Q: What does B1WC give for Cd4ZnSe4S (P1)?
A: The calculated bandgap energy is 1.56 eV.

Q: What does HSE06+D3(BJ) give for Ga2S2Te (C2/m, monoclinic)?
A: The near-Fermi-level density of states (DOS, window half-width ≈ 0.4 eV) is 0.189 states/eV per atom.